Simulation summary

Crystal	Symmetry	System	Theory	Calculated bandgap [eV]
triclinic TaVSe₅	P-1, #2	-	DFT-LDA	0.00
GeSi2	Imma	at 4 GPa	N12-SX	1.06